{"compound": "O-covered Ta(110) at a coverage of 26.1 O atoms/nm², starting from the clean surface", "system": "0.92 nm² cell", "method": "r2SCAN+rVV10", "remark": "a rebuilt layer, which a real surface needn't reach; from a provisional projection", "mean ICOHP before the modification step for the back bonds to tantalum that remain intact, at a lifted surface tantalum atom bonded to 5 of the added oxygen atoms [eV]": -2.39, "mean ICOHP of unbroken backbonds to Ta after surface modification (lifted surface Ta bound to 5 of the added O atoms) [eV]": -0.23}